{"formula": "rhombohedral barium carbodiimide", "xc": "r2SCAN", "average atomic basin volume of barium from Bader analysis [Å^3]": 26.6, "average atomic basin volume of carbon from Bader analysis [Å^3]": 7.5, "average atomic basin volume of nitrogen from Bader analysis [Å^3]": 20.2}